A sheet of Hf₃ZrS₈ (C2/m) (2 layers) was studied in PBE+D3(BJ), where its mean distance to the nearest neighbour equals 2.544 Å, its height between the outermost atoms equals 8.700 Å and its mean spacing of the layers equals 5.780 Å. the L12 NaPb₃(1 1 1) surface (14.0 Å film) was studied in GGA-PBEsol, where its mean distance to the nearest neighbour equals 3.350 Å, its distance between the film's outermost nuclei equals 11.57 Å and its shortest distance between two atoms equals 3.305 Å. the CdZnS₂(11-20) surface (P3m1) (7.9 Å film) was studied in GGA-PBEsol, where its mean distance to the nearest neighbour equals 2.328 Å, its distance between the film's outermost nuclei equals 6.550 Å and its shortest distance between two atoms equals 2.243 Å. the Cs₂InAlBr₄Cl₂(1 0 0) surface (I4/mmm) (7.9 Å film) was studied in GGA-PBEsol (remark: doubtful: the cells may differ in a second way, such as a distortion that only some of them made, so their differences needn't come from the stated change), where its mean distance to the nearest neighbour equals 2.653 Å, its distance between the film's outermost nuclei equals 8.201 Å and its shortest distance between two atoms equals 2.172 Å. the wurtzite InP(10-10) surface (3.6 Å film) was studied in GGA-PBE, where its mean distance to the nearest neighbour equals 2.513 Å, its distance between the film's outermost nuclei equals 1.845 Å and its shortest distance between two atoms equals 2.513 Å. Within GGA-PBEsol, the FeCoNi(1 0 0) surface (I4mm) (4.9 Å film) is found to have a mean distance to the nearest neighbour of 2.342 Å, a distance between the film's outermost nuclei of 3.523 Å and a shortest distance between two atoms of 2.265 Å. A sheet of SbBr3 (R-3) (4 layers) was studied in r2SCAN+D3(BJ), where its mean distance to the nearest neighbour equals 2.615 Å, its height between the outermost atoms equals 22.42 Å and its mean spacing of the layers equals 6.381 Å. the Cd₂P₃I(0 0 1) surface (C2/c) (11.1 Å film) was studied in r²SCAN, where its mean distance to the nearest neighbour equals 2.475 Å, its distance between the film's outermost nuclei equals 10.26 Å and its shortest distance between two atoms equals 2.149 Å. Within GGA-PBE, the BaCd₂Sb₂(11-20) surface (P-3m1) (7.3 Å film) is found to have a mean distance to the nearest neighbour of 2.997 Å, a distance between the film's outermost nuclei of 5.220 Å and a shortest distance between two atoms of 2.869 Å. Within GGA-PBE, the TaNbCN(0 1 0) surface (Cm) (7.5 Å film) is found to have a mean distance to the nearest neighbour of 2.138 Å, a distance between the film's outermost nuclei of 5.814 Å and a shortest distance between two atoms of 2.009 Å. the PtPdZn₂(0 1 0) surface (Cmcm) (8.1 Å film) was studied in GGA-PBEsol, where its mean distance to the nearest neighbour equals 2.597 Å, its distance between the film's outermost nuclei equals 6.193 Å and its shortest distance between two atoms equals 2.570 Å. The (110) surface of TaNb (Pm-3m) (13.9 Å film) was studied in GGA-PBEsol, where its mean distance to the nearest neighbour equals 2.781 Å, its distance between the film's outermost nuclei equals 11.43 Å and its shortest distance between two atoms equals 2.741 Å.